When the aqueous equilibrium [Sr(H2O)9]²⁺ + C2H3O2⁻ ⇌ [Sr(C2H3O2)(H2O)8]⁺ + H2O (ligand, in any protonation state: acetate) is calculated with ωB97M-V/C-PCM//B3LYP-D4 with no outer waters (remark: the same calculation in ωB97M-V/SMD missed its lab check), the binding constant expressed as log10 K at 25 °C is 6.1.